First-principles data

silanol-terminated SiO₂(101) in the α-cristobalite structure, αOH = 4.9 OH/nm² (single silanols only), reaction O-AlMeCl* + H2O → O-AlCl(OH)* + CH4 (co-reactant's ligand exchange; following O-H* + AlMe2Cl → O-AlMeCl* + CH4; the grafted Al is bonded to one O and one OH of the surface), 1.63 nm² cell; r2SCAN+rVV10 (remark: not checked against measurements); pre-reaction adsorption energy, negative when bound: -1.13 eV; ΔE_rxn from the separated reactants to the separated products: -1.49 eV; overall reaction energy at the best site found, separated reactants to separated products: -1.67 eV; reaction energy from separated reactants to adsorbed products, before desorption: -1.65 eV; energy required to desorb the gaseous product: 0.16 eV
NH₂/H-terminated Si(100)-(2×1) (one of each per dimer, all NH₂ on the same side of the dimer row), reaction NH2* + aniline → NHPh* + NH3 (surface group's replacement), 1.18 nm² cell; HSE06-D3(BJ)//r2SCAN+rVV10 (remark: not checked against measurements); reactant Ead (negative for exothermic adsorption): -0.69 eV; ΔE_rxn (separated reactants → separated products): -0.28 eV; reaction energy ΔE at the best site sampled, with reactants and products at infinite separation: -0.40 eV; reaction energy from isolated reactants to adsorbed products (before desorption): -0.65 eV; ΔE_des (gaseous product): 0.36 eV
bare monoclinic HfO2(-111), etch step *HfCl + HCl(g) → *HfCl-Cl + H (on 1 O) (HCl splitting its H-Cl bond; once the site has reacted with 1 HCl), 1.31 nm² cell; RPBE//r2SCAN+rVV10 (remark: not checked against measurements); binding energy of the reactant on the surface before reaction (negative if bound): -0.20 eV
fluorinated α-Al2O3(0001), with 15.3 F per nm², ligand transfer F* + SiCl3(CH3) → Cl* + SiFCl2(CH3), which hands Cl to a top Al atom (originally bonded to 3 O and 3 F), 1.37 nm² cell; r2SCAN+rVV10 (remark: not checked against measurements); binding energy of the reactant on the surface before reaction (negative if bound): -0.33 eV; E_rxn for the most stable form of the surface found, isolated reactants to isolated products: 0.63 eV
otherwise H-covered Si(001)-2×1, reaction SiH3Cl(g) → SiH3* + Cl* (dissociative adsorption; SiH3 goes to the Ge atom and Cl to the Si atom) at neighbouring atoms of two dimers in one row (bare Si and bare Ge), 2.36 nm² cell; rev-vdW-DF2//r2SCAN+rVV10 (remark: not checked against measurements); pre-reaction adsorption energy, negative when bound: -0.66 eV; product energy referenced to the separated reactants: -2.33 eV
β-Si₃N₄(0001) terminated with 6.0 NH₂ and 6.0 NH groups per nm², reaction Hf-N-H* + SiH2Cl2 → Hf-N-SiH2Cl* + HCl (next cycle's ligand exchange; following N-H* + HfCl4 → N-HfCl3* + HCl and then N-HfCl3* + NH3 → N-HfCl2(NH2)* + HCl and then N-HfCl2(NH2)* + NH3 → N-HfCl(NH2)2* + HCl and then N-HfCl(NH2)2* + NH3 → N-Hf(NH2)3* + HCl; the grafted Hf is bonded to one N and two NH2 of the surface), 1.50 nm² cell; ωB97M-V//r2SCAN+rVV10 (remark: not checked against measurements); pre-reaction adsorption energy, negative when bound: -1.82 eV; overall reaction energy at the best site found, separated reactants to separated products: -0.45 eV
clean silicon (001) 2×1 surface with one arsenic atom just beneath the site, reaction SiH3CH3(g) → SiH2CH3* + H* (dissociative adsorption) at the two atoms of one dimer (bare Si and bare Si), 2.36 nm² cell; rev-vdW-DF2//r2SCAN+rVV10 (remark: not checked against measurements; its electronic state is in doubt); pre-reaction adsorption energy, negative when bound: -0.51 eV
4H-SiC(0001), with one OH on each top Si atom, reaction O-H* + SiMe3(NMe2) → O-SiMe3* + HNMe2 (first ligand exchange), 0.98 nm² cell; ωB97M-V//r2SCAN+rVV10 with a CCSD(T) cluster correction (remark: not checked against measurements; on the hexagonally stacked one of this polytype's two terraces); pre-reaction adsorption energy, negative when bound: -0.66 eV; ΔE_rxn from the separated reactants to the separated products: -0.52 eV; reaction energy from separated reactants to adsorbed products, before desorption: -1.14 eV; energy required to desorb the gaseous product: 0.62 eV